* elementary step CH$_3$NC(CH$_3$)NCH* → CH$_3$NC(CH$_3$)NC* + H* at the Al/Rh-terminated (110) surface of RhAl: harmonic transition-state theory on optB88-vdW//rev-vdW-DF2 (remark: the same calculation in rev-vdW-DF2 missed its lab check on barriers) log10 of the forward rate constant in s⁻¹ (200 °C) 4.1, log10 of the forward rate constant in s⁻¹ (300 °C) 5.7, log10 of the forward rate constant in s⁻¹ (400 °C) 6.9, log10 of the backward rate constant in s⁻¹ (300 °C, per site at unit coverages) 4.2
* amorphous Si$_3$N$_4$ film surface with NH$_2$ and NH site densities of 4.3 and 4.3 nm⁻², respectively, reaction N-[C4H8O]* + Ru(EtCp)(dmpd) → N-Ru(EtCp)* + [C4H8O]dmpd* (Ru(EtCp)(dmpd) = (2,4-dimethylpentadienyl)(ethylcyclopentadienyl)ruthenium) at a full inhibitor layer of butanal (bound by butanal → C4H8O*; 0.9 per nm²), 1.16 nm² cell, gas at 10 Pa: transition-state theory on HSE06-D3(BJ)//r2SCAN+rVV10 (remark: not checked against measurements; crowded by its periodic images; from a constrained structure, not a true saddle; its edge-sharing tetrahedra may be unusually reactive; one patch of a glass that a learned potential made; the final products' energy is unknown; the slab has a lower form; with estimated vibrations) log10 of the net rate per site in s⁻¹, ignoring competing reactions (150 °C) -69.4, log10 of the net rate per site in s⁻¹, ignoring competing reactions (250 °C) -56.3, log10 of the net rate per site in s⁻¹, ignoring competing reactions (350 °C) -47.4
* α-aluminium oxide, As replacing Al, charge +1, spin 1/2, about C3 symmetry, nucleus: O with 3 Al at 1.89 to 2.02 Å and 1 As at 2.00 Å, 2.0 Å from the atom with the most spin, mean of 3 alike: HSE06 (remark: this charge is never the stable one) isotropic ¹⁷O hyperfine coupling a -44.5 MHz, axial ¹⁷O hyperfine coupling b (A∥ = a + 2b) -14.2 MHz, net spin on the atom (in its Voronoi cell) 0.080 electrons, net s spin on the atom (in its PAW sphere) 0.005 electrons, net p spin on the atom (in its PAW sphere) 0.066 electrons
* underdense amorphous InGaZnO$_4$ of density 5.53 g/cm³, Zn atom (bonded to 4 O; 3.85 Å from the defect) at interstitial H (charge +1; as a hydroxyl; nearest metals In at 2.6 Å, Ga at 2.6 Å, In at 3.0 Å, Ga at 3.0 Å and Zn at 3.5 Å): HSE06 on r2SCAN geometries (remark: such values missed their lab check; a learned potential made the glass; includes a lasting rearrangement of the glass; the sign means little, as η is near 1) quadrupole coupling C_Q of ⁶⁷Zn -22.3 MHz
* wurtzite gallium(III) nitride, Ge at an interstitial site, in the lowest form on its migration path: r2SCAN (remark: a rival form or path lies close; not checked against measurements) lowest principal value of the elastic dipole (positive if it expands the crystal) (charge +2, Fermi level at the valence band top) 18.4 eV, middle principal value of the elastic dipole (positive if it expands the crystal) (charge +2, Fermi level at the valence band top) 24.3 eV, highest principal value of the elastic dipole (positive if it expands the crystal) (charge +2, Fermi level at the valence band top) 34.8 eV
* 2H-aluminium nitride, H at an interstitial site, net spin 0 μB at charge +1 and 1 μB at charge 0, in a metastable form at charge +1: DD-r2SCAN (remark: one charge is never the lowest (negative U); such values missed their lab check) vertical photoionization energy (electron release from charge 0) 5.98 eV, vertical emission energy if radiative (hole capture at charge 0) 0.67 eV
* the gas-phase dissociative ionization e⁻ + RuCl2Br → RuClBr⁺ + Cl + 2 e⁻: ωB97M-V//ωB97X-D3(BJ) (remark: not checked against measurements) thermochemical threshold energy at 0 K 11.97 eV
* indium(III) nitride (InN) in P6$_3$mc, IDB* inversion domain boundary on (10$\bar{1}$0), with 2×10²⁰ free electrons per cm³: PBEsol on r2SCAN geometries (remark: not checked against measurements) fault energy 207 mJ/m²
* O loss from RuO$_4$⁺ to give RuO$_3$⁺ in the gas phase: ωB97M-V//ωB97X-D3(BJ) (remark: not checked against measurements; unsure, as CCSD(T) disagrees; the double hybrid and the other functionals disagree; spin-contaminated) dissociation energy at 0 K 2.31 eV
* monoclinic HfO2(001) between TaN(001) electrodes, model's 14 Ta atoms bonded to six N and one Ta in the electrode in a stack: PBEsol on r2SCAN geometries (remark: atoms' shifts narrowly missed their lab check; one small model of the interface; the stack has a lower, rebuilt form) mean initial-state Ta 4f binding-energy shift (relative to the mean line inside the electrode) -0.02 eV, lowest initial-state Ta 4f binding-energy shift (relative to the mean line inside the electrode) -0.41 eV, highest initial-state Ta 4f binding-energy shift (relative to the mean line inside the electrode) 0.22 eV
* I-covered Cu(110) at a coverage of 8.4 I atoms/nm², starting from the clean surface, 0.72 nm² cell: r2SCAN+rVV10 (remark: a rebuilt layer, which a real surface needn't reach; this method missed its lab check on level shifts) work function 5.20 eV, change in work function from the unmodified surface 0.66 eV
* C on O's site in a stack of amorphous Al2O3 between W(110) electrodes with 6.2 more O per nm², 1.2 Å from the electrode's outer plane at interface 1, at a site bonded to 1 Al + 3 W, 8.8×10¹³ per cm²: r2SCAN (remark: one site in one model; only its sign was checked against measurements) shift of the electron barrier (positive if the effective work function rises) 0.21 eV